Computed values

Crystal & Symmetry & Functional & Remark & Energy relative to the P3121 structure [meV/atom] \\
\hline
rutile-type zirconium oxide & P42/mnm & LDA & doubtful: it includes the strain energy of another functional's geometry & -409.3 \\